| crystal | case | theory | peak restoring force F_max on OH [eV/Å] | OH displacement along the outward normal at peak force [Å] | ejection angle from the surface normal as the OH clears the surface [°] | lateral KE of the ejected OH as it comes clear [eV] | rovibrational kinetic energy of OH as it clears the surface [eV] | E_kin of the slab at the instant the ejected OH clears the surface [eV] |
|---|---|---|---|---|---|---|---|---|
| hydroxylated monoclinic HfO2(001), with 7.6 bridging OH per nm² | recoil ejection of OH from the surface, individual trajectory after a 7.952 eV surface-normal kick toward the vacuum on OH as a whole, linked to the slab by 2 O–Hf bonds, its O located 0.51 Å below the uppermost atom, 1.06 nm² cell at 0 K | r2SCAN molecular dynamics | 3.24 | 0.80 | 16 | 0.13 | 0.06 | 0.52 |
| α-quartz SiO2(0001) with 9.7 geminal silanols per nm² | recoil ejection of OH from the surface, kick along the outward normal to the group OH as a whole, which has 1 O-Si bond to the surface and whose O lies 0.01 Å below the highest atom, 1.44 nm² cell at 0 K, one trajectory after a recoil of 8.136 eV | r2SCAN molecular dynamics | 4.21 | 0.71 | 33 | 0.30 | 0.00 | 0.46 |